First-principles data

- monoclinic Zr3O3N2 in Cm, monoclinic, nitrogen interstitial (N_i): r2SCAN with HSE06 band edges (remark: further charges may be stable) spectral width of the emission at room temperature (e⁻ capture, initial q = 0) 0.69 eV
- rhombohedral Ti2PTe2 in R-3m, rhombohedral: r2SCAN+rVV10 E_exf per unit area 23.0 meV/Å^2, energy of exfoliation 53 meV/atom, monolayer density of states at the Fermi level 0.39 per eV per atom, work function of the layer 5.07 eV, layer thickness z_max − z_min from atomic coordinates 6.27 Å
- monoclinic ZrO2 in P2_1/c, monoclinic, yttrium-for-zirconium substitution next to a gallium-for-zirconium substitution (Y_Zr–Ga_Zr): DFT-r2SCAN lowest obtained energy ΔE_min at 4.56 Å defect spacing and charge -2, measured from the closest-pair configuration 0.16 eV
- (010) orthorhombic DyMoB4 surface in Pbam, orthorhombic, terminated by B over B and Dy: DFT-r2SCAN B surface-atom displacement along the outward normal, referenced to the slab center -0.17 Å
- (010) orthorhombic CuSe2 surface in Pnnm, orthorhombic, terminated by Se over Cu: DFT-r2SCAN surface energy γ 0.2 J/m²
- calcite-type ScBO3, germanium-for-boron substitution (Ge_B): r2SCAN with HSE06 band edges (remark: further charges may be stable) (+/-) transition level above the valence band 4.40 eV, (+/-) transition level below the conduction band 1.90 eV
- (103) orthorhombic SrRh5As2 surface in Immm, orthorhombic, terminated by As over 2 Rh: DFT-r2SCAN surface energy γ 1.3 J/m²
- alpha-quartz SiO2, silicon vacancy next to a hafnium-for-silicon substitution (V_Si–Hf_Si): DFT-HSE06 (remark: a lower state of Hf_Si–v_Si(+1) may be missing; Hf_Si–v_Si can rearrange into a lower defect) complex binding energy for Fermi energy at the valence band edge (positive = bound) 3.40 eV
- Na14Cd2O9 in P-3: r2SCAN with HSE06 band edges Fermi-level limit for hole doping measured upward from the top of the valence band 1.07 eV, E_C − E_F at the n-type dopability limit -0.04 eV
- SrMg2N2 in P-3m1, Al on Mg's site, in the growth that favours it most: r2SCAN with HSE06 band edges ΔH_f (E_F = E_VBM + E_g/2) 0.15 eV
- EuCuO2 in R-3m, (10-11) surface, ending in half a plane of Eu over O: DFT-r2SCAN sphere-integrated magnetic moment of the topmost europium atoms 6.17 μ_B
- BiSbTe3 in P21/m, (100) surface, ending in Te over SbTe: r2SCAN+rVV10 Te surface-atom displacement along the outward normal, referenced to the slab center 0.10 Å
- Ho0.5Lu1.5Ge2O7 in P4_12_12, tetragonal, configurationally random alloy: DFT-r2SCAN formation energy from the elements -2.8 eV/atom
- tetragonal CuHg2AlSe4 in I-4, tetragonal, antisite copper on the aluminum sublattice (Cu_Al): r2SCAN+rVV10 with HSE06 band edges (remark: further charges may be stable) number of unpaired electrons in the 0 charge state 2, number of unpaired electrons in the -1 charge state 1
- BaRu1.5Cr0.5As2 in I4/mmm, random alloy: DFT-r2SCAN average Ru–As nearest-neighbor distance 2.43 Å, average Cr–As nearest-neighbor distance 2.50 Å
- (10-10) trigonal Na14Mn2O9 surface in P-3, trigonal, terminated by Na2O over Na2O and Na2O, from the bulk band edges: r2SCAN+U conduction band minimum below the vacuum level 1.4 eV
- orthorhombic ZnSeO3 in Pnma, orthorhombic, carbon-for-oxygen substitution (C_O), crystallographic site 8d, x/a = 0.19, y/b = 0.08, z/c = 0.37: DD-RSH-CAM (remark: further charges may be stable) (4+/2+) transition level above the valence band 2.38 eV, (4+/2+) transition level below the conduction band 3.95 eV, (2+/0) transition level above the valence band 2.95 eV, (2+/0) transition level below the conduction band 3.37 eV, (0/-) acceptor level above the valence band 3.16 eV, (0/-) acceptor level below the conduction band 3.16 eV
- (010) orthorhombic Hf2CuGe4 surface in Cmcm, orthorhombic, terminated by Ge over Hf: DFT-r2SCAN mean tensile surface stress (τ_11 + τ_22)/2 1.3 N/m
- (01-12) rhombohedral PdGeF6 surface in R-3, rhombohedral, terminated by F over 2 F, from the bulk band edges: DFT-HSE06 VBM depth below vacuum 10.1 eV
- hexagonal Bi2Si3O9 in P6_3/m, hexagonal, silicon vacancy (V_Si), in the growth limit that most favours this defect: r2SCAN with HSE06 band edges E_f(q = -4, E_F = E_VBM) 15.39 eV
- Ir1.5Al2.5C3 in R-3m, rhombohedral, configurationally random alloy: DFT-r2SCAN (remark: The cell didn't keep the structure that is given, since its atoms lie 0.32 Å (rms) from their sites, so its values are those of a distorted form) avg. interatomic distance for bonded Al–C pairs 2.06 Å, avg. interatomic distance for bonded Ir–C pairs 2.16 Å
- CaGa2.5Al1.5O7 in C2/c, monoclinic, configurationally random alloy: DFT-r2SCAN formation energy from the elements -2.7 eV/atom
- rhombohedral Ba2MgC6O6N6 in R-3, rhombohedral, cobalt-for-magnesium substitution (Co_Mg): r2SCAN with HSE06 band edges spectral width of the emission at room temperature (e⁻ capture, initial q = +1) 0.67 eV
- tetragonal ordered AlAs0.5P0.5 in P-4m2, tetragonal, arsenic vacancy (V_As): r2SCAN with HSE06 band edges (remark: further charges may be stable) (3+/+) transition level above the valence band 0.25 eV, (3+/+) transition level below the conduction band 1.67 eV, (+/0) donor level above the valence band 1.31 eV, (+/0) donor level below the conduction band 0.61 eV, (0/-) acceptor level above the valence band 1.42 eV, (0/-) acceptor level below the conduction band 0.50 eV
- W0.5Mo0.5O3 in P2_1/c, monoclinic, configurationally random alloy: DFT-HSE06 calculated band gap 2.8 eV
- (110) monoclinic ordered CuAlTe0.5Se1.5 surface in C2, monoclinic, terminated by Cu over Se, from the bulk band edges: DFT-HSE06 conduction band minimum below the vacuum level 3.6 eV
- Si, zinc-vacancy complex (V_Si–Zn_Si): DFT-r2SCAN (0/-) acceptor level above the valence band 0.51 eV, (-/2-) double acceptor level above the valence band 0.76 eV
- orthorhombic IrSbS in Pbca, orthorhombic, iridium vacancy (V_Ir), in the growth limit that most favours this defect: r2SCAN with HSE06 band edges E_f(q = 0, E_F = E_VBM) 2.13 eV, E_f(q = -1, E_F = E_VBM) 3.02 eV, E_f(q = -2, E_F = E_VBM) 4.44 eV, E_f(q = -3, E_F = E_VBM) 6.16 eV
- monoclinic Pd5Te in C2/m, monoclinic, neutral tellurium vacancy (V_Te), Te-rich: DFT-r2SCAN (remark: ends as Pd on Te's site beside a vacancy of Pd) formation energy 2.5 eV
- Y6TeO12 in R-3, Y migration by the vacancy mechanism, charge: 3, path: the easiest: HSE06 on a learned potential's paths migration barrier 2.76 eV
- MgTa2Ir3Sb3 in Cc, C on Sb's site, site 4a at 0.25 0.25 0.26: r2SCAN with HSE06 band edges spectral width of the emission at room temperature (e⁻ capture, initial q = 0) 0.19 eV
- (100) half-Heusler MgPdSb surface, terminated by half a plane of Pd over MgSb: DFT-r2SCAN surface energy γ 1.0 J/m²